Computed values

With rigid-ion Morse (force field), we obtain for the alpha-quartz germanium oxide(0001) surface (space group P3_121, #152) (5.6 Å film) a surface energy γ of 2.29 J m⁻².

Calculations on the CdMgSe2(11-20) surface (space group P3m1, #156) (6.4 Å film) with DFT (LDA) (remark: doubtful: it includes the strain energy of another functional's geometry) yield a surface energy γ of 0.53 J m⁻².

With DFT-PBEsol, we obtain for the CoMo2S4(100) surface (space group C2/m, #12) (16.6 Å film) a surface energy γ of 2.64 J m⁻².

With PET-OMat-S (machine-learned potential), we obtain for the Ni2CoMn(110) surface (space group Pmmm, #47) (6.1 Å film) (remark: not the ground state) a surface energy γ of 1.97 J m⁻².

With PW91, we obtain for the (100) surface of TiSi (titanium monosilicide) (space group Cmmm, #65) (14.5 Å film) (remark: doubtful: it includes the strain energy of another functional's geometry) a surface energy γ of 1.44 J m⁻².

With DFT-PBEsol, we obtain for the (100) surface of BaCaZr2O6 (space group Imm2) (11.7 Å film) a surface energy γ of 1.09 J m⁻².

Calculations on the Sn6CuAu5(10-10) surface (space group P-3m1, #164) (11.2 Å film) with DFT-PBEsol yield a surface energy γ of 0.77 J m⁻².

Calculations on the BaSb2(010) surface (space group C2/m, #12) (5.1 Å film) with DFT-PBE yield a surface energy γ of 0.25 J m⁻².

With RPBE, we obtain for the (110) surface of Ta2O5 (tantalum(V) oxide) (space group Cmmm, #65) (7.3 Å film) (remark: doubtful: it includes the strain energy of another functional's geometry) a surface energy γ of 0.38 J m⁻².

Calculations on the Sb4Se3Te3(010) surface (space group C2/m, #12) (8.3 Å film) with DFT (LDA) (remark: doubtful: it includes the strain energy of another functional's geometry) yield a surface energy γ of 0.59 J m⁻².

Calculations on the (110) surface of AlN (aluminium nitride) (space group F-43m, #216) (20.1 Å film) with MEAM (force field) yield a surface energy γ of 1.80 J m⁻².

With DFT-PBEsol, we obtain for the (110) surface of SnGeO4 (space group I41md) (9.2 Å film) a surface energy γ of 1.08 J m⁻².

Calculations on the Al2GaInN4(100) surface (space group I-4, #82) (4.6 Å film) with r²SCAN+D3(BJ)-ATM yield a surface energy γ of 2.65 J m⁻².

With DFT-PBE, we obtain for the Ga2In3P4As(11-20) surface (space group R3m, #160) (6.2 Å film) a surface energy γ of 0.57 J m⁻².

Calculations on the (110) surface of MnZn (space group Pm-3m) (10.4 Å film) with DFT (LDA) (remark: doubtful: it includes the strain energy of another functional's geometry) yield a surface energy γ of 2.02 J m⁻².

Calculations on the (010) surface of AlNbO4 (aluminium niobate) (space group Pbcn, #60) (16.9 Å film) with r²SCAN+D3(BJ) (remark: doubtful: it includes the strain energy of another functional's geometry) yield a surface energy γ of 1.49 J m⁻².